{"formula": "Ba3F10Hf", "sg": "#63", "case": "at T = 300 K", "xc": "DFT-r2SCAN", "cubic forces at classical thermal displacements percent of harmonic": 18, "four phonon percent of heat carrying phonons scattering": 21, "tunnelling percent of conductivity": 46}
{"formula": "MnS5Sr2Y", "sg": "#36", "case": "at T = 300 K", "xc": "DFT-r2SCAN", "cubic forces at classical thermal displacements percent of harmonic": 21, "four phonon percent of heat carrying phonons scattering": 10, "tunnelling percent of conductivity": 14}